Formula	Symmetry	Case	Theory	Remark	Result
CrRh2	-	(001) film, about 11 Å thick	r2SCAN meta-GGA	doubtful	N(E) within ~0.2 eV of E<sub>F</sub> 1.025 states/eV per atom; spin polarisation near the Fermi level 33.10 %; highest spin moment of any atom 3.393 μ_B
monoclinic Cd1 I4 Pb1	C2/m, #12	nanosheet, 1 layer	rVV10	doubtful	m<sub>e</sub>* 0.72 mₑ
triclinic Sc<sub>2</sub>S<sub>3</sub>	P-1, No. 2	I<sub>S</sub> (site 2 of 6), 1 of 24 replaced	r2SCAN meta-GGA	-	unit-cell edge length a 6.425 Å; unit-cell parameter b 6.415 Å; unit cell dimension c 12.34 Å; mean dopant-site bond length (CN = 4) 2.972 Å; volume change per atom 1.397 %
monoclinic HgMg<sub>2</sub>Se<sub>3</sub>	Cc, No. 9	-	DFT-LDA	doubtful: it includes the strain energy of another functional's geometry	E<sub>form</sub> -0.83 eV per atom
tetragonal Ag<sub>5</sub>Ti<sub>2</sub>	I4/mmm, No. 139	-	WC	-	N(E) within ~0.2 eV of E<sub>F</sub> 0.392 states/eV per atom
hexagonal AlAuTi(11-20) slab	P-6m2, No. 187	10.9 Å slab	DFT (PBEsol)	-	theoretical E<sub>g</sub> 0.00 eV
hexagonal GaAlFe<sub>6</sub>Si<sub>4</sub>	P6/mmm, No. 191	-	r2SCAN meta-GGA	-	excess enthalpy over a mechanical mixture of P6/mmm Fe<sub>3</sub>GaSi<sub>2</sub> and P6/mmm Fe<sub>3</sub>AlSi<sub>2</sub> -0.770 meV atom⁻¹; ν<sub>H</sub> 0.222; polycrystalline longitudinal sound velocity 7.131 km/s; polycrystalline shear wave velocity 4.262 km/s; elastic-constant Debye temperature T<sub>D</sub> 591.5 K
orthorhombic RuB<sub>2</sub>	Pmmn, No. 59	-	HSE06 hybrid DFT	doubtful: it includes the strain energy of another functional's geometry	E<sub>form</sub> -0.38 eV per atom
Hf2PS2	C2/m	-	rev-vdW-DF2	-	mean atomic volume 20.2 Å3/atom
hexagonal AlCuY	P-62m, No. 189	V<sub>Al</sub><sup>0</sup>, periodic cell with 27 atoms	MGGAC	-	N(E) within ~0.4 eV of E<sub>F</sub> 0.507 states/eV per atom
tetragonal Ag<sub>3</sub>AuSc<sub>2</sub>	P4mm, No. 99	In<sub>Au</sub>, 1 of 4 replaced	DFT (PBEsol)	-	N(E) within ~0.4 eV of E<sub>F</sub> 0.341 states/eV per atom
triclinic KCs<sub>3</sub>H<sub>4</sub>S<sub>2</sub>Se<sub>2</sub>	P1, No. 1	-	PBE0	doubtful: it includes the strain energy of another functional's geometry	excess enthalpy over a mechanical mixture of P-1 Cs<sub>2</sub>H<sub>2</sub>SSe and P-1 K<sub>2</sub>H<sub>2</sub>SSe 9.903 meV atom⁻¹
Rb2LiTiCl6	P-3m1	-	DFT (PBEsol)	-	mean atomic volume 25.0 Å3/atom
rhombohedral SnAu<sub>5</sub>	R32, No. 155	vanadium substituting for Sn, 1 of 4 replaced	DFT-LDA	doubtful: it includes the strain energy of another functional's geometry	ΔE<sub>sub</sub> 1.08 eV
tetragonal InZn<sub>2</sub>Sc<sub>3</sub>	P4/mmm, No. 123	-	LDA (VWN)	-	theoretical E<sub>g</sub> 0.00 eV
PdTeI	P42/mmc	(001) surface, 11.2 Å film	HSE06 hybrid DFT	-	theoretical E<sub>g</sub> 0.33 eV
tetragonal SnAl<sub>2</sub>La<sub>5</sub>	I4/mcm, No. 140	-	r2SCAN meta-GGA	-	unit-cell edge length a 8.669 Å; unit cell dimension c 13.48 Å
NiPd<sub>4</sub>	-	(001) slab, approx. thickness: 9 Å, orientation: {100} (parent cubic basis), substitution: Li for outermost Pd	SCAN+rVV10	-	N(E) within ~0.2 eV of E<sub>F</sub> 0.512 states/eV per atom; spin polarisation near the Fermi level -33.20 %; highest spin moment of any atom 0.931 μ_B
CuPt-ordered GaInSb<sub>2</sub>(11-20) slab	-	4.5 Å slab	DFT (PBEsol)	-	specific surface energy 0.40 J m⁻²
tetragonal PdTa<sub>2</sub>	P4/nmm, No. 129	B<sub>i</sub><sup>0</sup>, periodic cell with 24 atoms	HSE06 hybrid DFT	-	N(E) within ~0.4 eV of E<sub>F</sub> 0.602 states/eV per atom
orthorhombic Pb<sub>5</sub>Se<sub>3</sub>Te<sub>2</sub>	Immm, No. 71	Pb<sub>Se</sub><sup>0</sup> (site 1 of 2), 30-atom supercell, referenced to the pure elements	DFT-LDA	-	energy of formation 2.27 eV
cubic Cu<sub>2</sub>YLa	Fm-3m, No. 225	-	DFT (PBEsol)	-	lowest zone-center optical phonon frequency (negative if imaginary) 67.08 cm-1
ZrPdIn2	-	(001) film, about 10 Å thick (on the ordered crystal's own axes), with Ga for the outermost In	r2SCAN meta-GGA	-	workfunction 4.27 eV
tetragonal AlAu<sub>4</sub>(001) slab	I4/m, No. 87	9.5 Å slab	EAM (force field)	-	specific surface energy 1.12 J m⁻²